Simulation summary

PET-OMat-S (machine-learned potential) predicts that a neutral tellurium antisite on the selenium site in orthorhombic GaNb4Te6Se2 (Imm2) (26-atom cell, from the pure elements) has a formation energy E_f of 0.8 eV.
r2SCAN+SOC gives the (110) surface of tetragonal AuLa2Ge (P4/mmm) (5.1 Å film) (remark: doubtful: it includes the strain energy of another functional's geometry) a surface energy σ of 0.8 J/m².